Simulation summary

Fe5RhNi2 (space group I4/mmm) | DFT (PBEsol) (remark: doubtful) | spin polarisation near the Fermi level: -18.51 %
Ba2RuPbS6 (space group P4/mmm), at 4 GPa | WC (remark: doubtful) | spin polarisation near the Fermi level: -43.24 %
CoSn (space group Pm-3m), on the lattice of CoAl | MS2 (remark: doubtful) | spin polarisation near the Fermi level: -71.57 % | largest spin moment on one atom: 0.611 μB
Ni2Cu4Al (space group R3m), -2.4% biaxial strain in the (0001) plane | HSE06 hybrid DFT (remark: doubtful) | spin polarisation near the Fermi level: -14.83 %